Compound & Functional & Remark & Adsorption energy at the step's foot, from the free atom (negative if bound) [eV] \\
\hline
isolated Au adatom at a close-packed step edge of Pt(100) & PBEsol & the same calculation in r2SCAN+rVV10 missed its lab check on metal adatoms & -3.916 \\
lone Bi adatom at a square-microfaceted A step on Zn(0001) & RPBE & the same calculation in r2SCAN+rVV10 missed its lab check on metal adatoms & -2.459 \\
lone Fe adatom at a square-microfaceted A step on Ni(111) & RPBE & the same calculation in r2SCAN+rVV10 missed its lab check on metal adatoms & -4.224 \\
lone Ta adatom at a square-microfaceted A step on Au(111) & r2SCAN+rVV10 & this method missed its lab check on metal adatoms; the adatom is metastable, as it's lower once it enters or rearranges the surface & -5.977 \\
isolated Ta adatom at a close-packed step edge of V(110) & r2SCAN+rVV10 & this method missed its lab check on metal adatoms; the adatom is metastable, as it's lower once it enters or rearranges the surface & -7.485 \\
lone Pd adatom at a square-microfaceted A step on Hf(0001) & RPBE & the same calculation in r2SCAN+rVV10 missed its lab check on metal adatoms; the slab's magnetism may be an artefact & -4.863 \\
a single Bi adatom at a B step (with a triangular microfacet) of Ag(111) & r2SCAN+rVV10 & this method missed its lab check on metal adatoms & -3.230 \\
single Al adatom at an Sb-substituted A-type step of Al(111), with every second edge atom replaced by Sb & RPBE & the same calculation in r2SCAN+rVV10 missed its lab check on metal adatoms; the adatom is metastable, as it's lower once it enters or rearranges the surface; the added element's arrangement is assumed & -2.830 \\